Calculated properties

According to TPSS, yttrium monoaluminate in R3̄c, #167 has a formation energy of -3.44 eV/atom. In experiments on YAlO3 (perovskite, Pnma), the formation enthalpy is -1813.4 kJ/mol (298 K). According to LDA, orthorhombic mercury oxide has a formation energy of -0.70 eV/atom. As measured, it has a formation enthalpy of -91 kJ/mol (red, 298 K).